Calculated properties

PdNiAgIn2 (P3m1), +1.5% biaxial strain in the (0001) plane, other dimensions held by GGA-PBEsol -> ⟨dNN⟩ 2.640 Å, shortest Pd–X distance (X in the first shell) 2.681 Å, longest center-to-vertex distance in the Pd coordination polyhedron 2.924 Å
trigonal Au3Bi3In2Sn (P3m1), +3% equibiaxial strain in (0001), other strain components zero by GGA-PBE -> ⟨dNN⟩ 2.983 Å, shortest Au–X distance (X in the first shell) 2.851 Å, longest center-to-vertex distance in the Au coordination polyhedron 3.251 Å
monoclinic SnPtSe4 (P2/m), constrained to the TiPtSe4 lattice by PBE+D3(BJ) -> ⟨dNN⟩ 2.521 Å, ⟨dNN⟩ (Sn site, 6-fold coordination) 2.637 Å
trigonal ZrSn3S4Se4 (P3m1), +2.4% equibiaxial strain in (0001), other strain components zero by PBE+D3(BJ) -> ⟨dNN⟩ 2.660 Å, shortest S–X distance (X in the first shell) 2.622 Å, longest center-to-vertex distance in the S coordination polyhedron 2.630 Å
orthorhombic Ga2AlAsSb2 (Imm2), shear strain of +1.5% between the [001] and [100] directions by GGA-PBE -> ⟨dNN⟩ 2.597 Å, shortest As–X distance (X in the first shell) 2.528 Å, longest center-to-vertex distance in the As coordination polyhedron 2.558 Å
In2PAs (R3m), +2.4% biaxial strain in the (0001) plane, other dimensions held by GGA-PBE -> ⟨dNN⟩ 2.643 Å, shortest In–X distance (X in the first shell) 2.607 Å, longest center-to-vertex distance in the In coordination polyhedron 2.700 Å
monoclinic Pt2GeSi (P21/m), shear strain of +2.25% between the [010] and [001] directions by GGA-PBE -> ⟨dNN⟩ 2.455 Å, shortest Ge–X distance (X in the first shell) 2.540 Å, longest center-to-vertex distance in the Ge coordination polyhedron 3.044 Å
InFeNP (Pmm2), +3% biaxial strain in the (001) plane, other dimensions held by GGA-PBEsol -> ⟨dNN⟩ 2.047 Å, shortest Fe–X distance (X in the first shell) 1.884 Å, longest center-to-vertex distance in the Fe coordination polyhedron 1.884 Å
trigonal Cd2AsBr (P3m1), constrained to the Cd2AsI lattice by PBE+D3(BJ) -> ⟨dNN⟩ 2.667 Å, ⟨dNN⟩ (Br site, 4-fold coordination) 3.063 Å
BiSbTe3, free-standing 2D crystal, +0.5% in-plane biaxial strain by GGA-PBEsol -> ⟨dNN⟩ 3.044 Å, thickness d from the bottommost to the topmost atom 7.393 Å, shortest Sb–X distance (X in the first shell) 2.994 Å, longest center-to-vertex distance in the Sb coordination polyhedron 3.151 Å
HgPb (R-3m), on the lattice of HgIn by GGA-PBE -> ⟨dNN⟩ 3.147 Å, ⟨dNN⟩ (Pb site, 12-fold coordination) 3.414 Å
rhombohedral NiPt (R-3m), +2.4% strain along the [0001] axis, no transverse cell relaxation by GGA-PBEsol -> ⟨dNN⟩ 2.642 Å, shortest Ni–X distance (X in the first shell) 2.642 Å, longest center-to-vertex distance in the Ni coordination polyhedron 2.679 Å
cubic TaSTe (F-43m), constrained to the ReSTe lattice by GGA-PBE -> ⟨dNN⟩ 2.558 Å, ⟨dNN⟩ (Ta site, 3-fold coordination) 2.419 Å
cubic LiCu (Pm-3m), constrained to the LiAu lattice by GGA-PBEsol (remark: doubtful) -> ⟨dNN⟩ 2.672 Å, ⟨dNN⟩ (Cu site, 8-fold coordination) 2.672 Å
orthorhombic Cd2Zn3O5 (Imm2), constrained to the Mg2Zn3O5 lattice by r²SCAN -> ⟨dNN⟩ 1.927 Å, ⟨dNN⟩ (Cd site, 4-fold coordination) 2.110 Å
B2 AuCd (Pm-3m) by GGA-PBEsol -> ⟨dNN⟩ 2.876 Å, unit-cell parameter a 3.321 Å, ⟨dNN⟩ (Cd site, 8-fold coordination) 2.876 Å; vs experiment: a = 3.34 Å (CsCl type)
rhombohedral FePd (iron palladium) (R-3m), -3% equibiaxial strain in (10-10), other strain components zero by GGA-PBE -> ⟨dNN⟩ 2.613 Å, shortest Fe–X distance (X in the first shell) 2.613 Å, longest center-to-vertex distance in the Fe coordination polyhedron 2.708 Å
tetragonal CuGeO2 (P4/nmm), constrained to the SnGeO2 lattice by rev-vdW-DF2 -> ⟨dNN⟩ 1.962 Å, ⟨dNN⟩ (Cu site, 4-fold coordination) 1.907 Å
orthorhombic SrCaZr2O6 (Imm2), constrained to the SrCaRu2O6 lattice by r²SCAN -> ⟨dNN⟩ 2.063 Å, ⟨dNN⟩ (Zr site, 6-fold coordination) 2.022 Å
hexagonal WMoN2 (P-6m2), shear strain of +2.4% between the [1-100] and [0001] directions by GGA-PBEsol -> ⟨dNN⟩ 2.140 Å, shortest N–X distance (X in the first shell) 2.132 Å, longest center-to-vertex distance in the N coordination polyhedron 2.208 Å
monoclinic ScAl7N8 (Cm), shear strain of +1.5% between the [100] and [001] directions by GGA-PBEsol -> ⟨dNN⟩ 1.898 Å, shortest Sc–X distance (X in the first shell) 2.036 Å, longest center-to-vertex distance in the Sc coordination polyhedron 2.065 Å
AsVSe4, free-standing 2D crystal, constrained to the AsNbSe4 lattice by GGA-PBEsol -> ⟨dNN⟩ 2.471 Å, thickness d from the bottommost to the topmost atom 3.253 Å, ⟨dNN⟩ (V site, 6-fold coordination) 2.487 Å
monoclinic FePdAs2Se2 (P21), shear strain of +1.5% between the [100] and [010] directions by GGA-PBEsol -> ⟨dNN⟩ 2.352 Å, shortest Se–X distance (X in the first shell) 2.323 Å, longest center-to-vertex distance in the Se coordination polyhedron 2.585 Å
ZrS2, sheet, +1.5% uniaxial strain along a shortest lattice vector, other dimensions held by GGA-PBE -> ⟨dNN⟩ 2.572 Å, thickness d from the bottommost to the topmost atom 2.873 Å, shortest Zr–X distance (X in the first shell) 2.572 Å, longest center-to-vertex distance in the Zr coordination polyhedron 2.584 Å